* O out-diffusion at the Ru(101̄1) surface, 1.5 O atoms/nm², from its most stable site 2.15 to 4.3 Å deep to that up to 2.15 Å deep: r2SCAN+rVV10 on rescaled rev-vdW-DF2 geometries (remark: the same calculation in rev-vdW-DF2 missed its lab check) overall activation energy (no ZPE) 1.44 eV
* bare α-Al₂O₃(11̄02) slab, etch step (*F)2(*O)(*OH)2AlF → the surface without it + AlF3(g) (AlF3 leaving; once the site has reacted with 3 HF), 1.22 nm² cell: rev-vdW-DF2//r2SCAN+rVV10 (remark: not checked against measurements; it's only for a move to another site; other bonds change too; the saddle may be that of another motion) maximum energy increase from any state to any later state along the reaction path, counting desorption 3.81 eV
* 3/4-ML F-covered GaN(0001) (ML = one F per top Ga), ligand transfer F* + TiCl4 → Cl* + TiFCl3, which hands Cl to a top Ga atom (originally bonded to 3 N and 3 F), 1.40 nm² cell: ωB97M-V//r2SCAN+rVV10 (remark: r2SCAN+rVV10 missed its lab check on barriers; a higher saddle may lie on the way; a lower path may exist; a more strongly bound state lies off this path; other bonds change too; the polar slab has an unscreened field; the saddle may be that of another motion) highest overall barrier between any state and a later state, with the desorption step counted 1.96 eV
* inward diffusion of F at the Si-terminated C49-TiSi₂(021) surface, axes a < c < b, 1.2 F atoms/nm², from its most stable site up to 2.37 Å deep to that 2.37 to 4.73 Å deep: BEEF-vdW on rescaled rev-vdW-DF2 geometries (remark: not checked against measurements; the real surface would probably be partly covered by its own adatoms; a host atom moved far off its site; metastable, as a structure with a displaced host atom lies lower; a lower route may have been missed) overall activation energy (no ZPE) 1.08 eV